Simulation summary

With r2SCAN with HSE06 band edges, we obtain for Cl on O's site in hexagonal BaAl2O4 in P63 (site 6c at 0.18 0.68 0.74, in the growth that favours it most) a ΔEf(q = +1) with the Fermi energy at the VBM of -1.85 eV, a ΔEf(q = 0) with the Fermi energy at the VBM of 3.38 eV and a ΔEf(q = -1) with the Fermi energy at the VBM of 7.33 eV.
Calculations on LaIr2Ge2 (101) in P4/nmm (IrGe-terminated, with IrGe and IrGe beneath and, on the other side, terminated by 2 La, with IrGe beneath) with r2SCAN yield a mean surface energy γ of 1.47 J m-2 and a tensile surface stress averaged over both faces and all in-plane directions of 1.4 N/m.
Calculations on Mg incorporated on the Al sublattice in titanite-type CaAlTaO5 (at the chemical potential limit most favorable to the defect) with r2SCAN with HSE06 band edges yield a formation energy ΔEf with the Fermi level at the center of the bandgap of 0.80 eV.
With r2SCAN, we obtain for ZnBe3Te4 in P-43m a heat of formation of -0.47 eV per atom.
With r2SCAN, we obtain for hcp technetium (0001) (Tc-terminated, with Tc beneath) a mean tensile surface stress (τ11 + τ22)/2 of 2.8 N/m.
With r2SCAN+U, we obtain for a neutral vacant Ni site in perovskite potassium nickel trifluoride in Pm-3m (nickel chemical potential at its upper limit) a change in net magnetisation of 0.0 μ_B.
With r2SCAN with HSE06 band edges, we obtain for F incorporated on the O sublattice in ordered In1.5Ga0.5O3 in Ia-3 (remark: further charges may be stable) an ε(+/0) − Ev of 2.72 eV and an Ec − ε(+/0) of 0.02 eV.
Calculations on Cr on Mo's site in 2H-MoS2 in P63/mmc with r2SCAN+rVV10 with HSE06 band edges yield a zero-phonon line for hole capture in charge state -1 of 1.10 eV, a lattice relaxation energy for hole capture by the -1 charge state of 0.14 eV, an average phonon energy for hole capture in charge state -1 of 31 meV, a Huang–Rhys factor (lower bound) for hole capture in the -1 charge state of 4.6, a crossing-point barrier for nonradiative multiphonon hole capture by the center in charge state -1 of 1.58 eV and a PL peak position for radiative hole capture by the -1 charge state of 0.95 eV.
Calculations on the (010) surface of RbY(SeO3)Cl2 in P-1 (ending in O over Cl, from the bulk band edges) with r2SCAN yield a valence band maximum below the vacuum level of 7.38 eV.
Calculations on Li on Sr's site in Sr3GeO5 in P4/ncc (site 8f at 0.06 0.94 0.25) with HSE06 (remark: further charges may be stable) yield an ε(0/-) − Ev of 0.85 eV and an Ec − ε(0/-) of 3.78 eV.
Calculations on F incorporated on the S sublattice in Sr3B2S6 in C2/c (crystallographic site 8f, atomic coordinates (0.22, 0.31, 0.78)) with r2SCAN with HSE06 band edges yield a number of unpaired electrons in the +1 charge state of 0.00, a number of unpaired electrons in the 0 charge state of 1 and a number of unpaired electrons in the -1 charge state of 0.00.
Calculations on C incorporated on the N sublattice in YAl7N8 in Cm (position 2a, x/a = 0.7, y/b = 0, z/c = 0.01) with HSE06 yield an ε(3+/+) − Ev of 0.36 eV, an Ec − ε(3+/+) of 4.17 eV, an ε(+/0) − Ev of 0.83 eV, an Ec − ε(+/0) of 3.69 eV, an ε(0/-) − Ev of 1.19 eV and an Ec − ε(0/-) of 3.34 eV.
Calculations on chalcopyrite cadmium tin phosphide (103) (terminated by a half-occupied layer of P, with Sn, P and Cd beneath, from the bulk band edges) with HSE06 yield a valence band maximum below the vacuum level of 5.25 eV.
Calculations on a pair made of a vacant Ga site and Be incorporated on the Ga sublattice in CuAu-I ordered In0.5Ga0.5As in P-4m2 (ordered alloy) with HSE06 (remark: Be_Ga–v_Ga(0) can rearrange into a lower defect; the host may rearrange around Be_Ga–v_Ga(0); Be_Ga–v_Ga can rearrange into a lower defect; v_Ga can rearrange into a lower defect) yield a binding energy (> 0 is attractive) for Fermi energy at the valence band edge of 0.28 eV and a binding energy (> 0 is attractive) for neutral pair from neutral constituents of 0.28 eV.
With r2SCAN on a learned potential's paths, we obtain for interstitial Be diffusion in B3 beryllium selenide (ion charge: 2, path: the easiest) a migration energy barrier of 0.64 eV.
With r2SCAN with HSE06 band edges, we obtain for Ca vacancy in CaGa2S4 in Fddd (site 8b at 0.12 0.12 0.62) (remark: further charges may be stable) an ε(2+/0) − Ev of 0.65 eV, an Ec − ε(2+/0) of 3.30 eV, an ε(0/2-) − Ev of 1.02 eV and an Ec − ε(0/2-) of 2.93 eV.
Calculations on I incorporated on the Se sublattice in GaSe2 in P1 (position 1a, x/a = 0.4, y/b = 0.49, z/c = 0.43) with r2SCAN+rVV10 with HSE06 band edges yield a number of unpaired electrons in the +1 charge state of 0.00, a number of unpaired electrons in the 0 charge state of 1 and a number of unpaired electrons in the -1 charge state of 0.00.
Calculations on the (001) surface of Sc2PdCu in P4/mmm (ending in half a plane of Pd over Sc) with r2SCAN yield a vacuum work function of 3.97 eV.
Calculations on Ru4Al3B2 (210) in P4/mmm (Al-terminated, with Ru beneath) with r2SCAN yield a vacuum work function of 4.02 eV.
Calculations on Sr2BN2F in Pnma with r2SCAN yield a minimum B–N interatomic distance of 1.33 Å and a minimum Sr–F interatomic distance of 2.48 Å.
With r2SCAN, we obtain for the (20-1) surface of N-Nb2O5 in C2/m (ending in O (out of NbO) over Nb (out of NbO2), 2 O (out of NbO2), Nb (out of NbO) and 2 O, from the bulk band edges) a valence band maximum below the vacuum level of 6.31 eV. As measured, Nb2O5 (phase not stated) has an ionisation energy of 7.79 eV.
Calculations on the (013) surface of Ba3Al2Sn2 in Immm (ending in half a plane of Ba over Sn) with r2SCAN yield a vacuum work function of 3.21 eV.
With r2SCAN, we obtain for Lu on Hf's site next to Mg on Hf's site in monoclinic HfO2 in P21/c a binding energy (> 0 is attractive) for Lu_Hf⁻ + Mg_Hf²⁻ → (Lu_Hf-Mg_Hf)³⁻ of -0.31 eV.
Calculations on Mg5TiZn6 (100) in Cmmm (Mg5TiZn6-terminated, with Mg5TiZn6 beneath) with r2SCAN yield a Δz of surface Ti (positive away from the slab center) of -0.26 Å.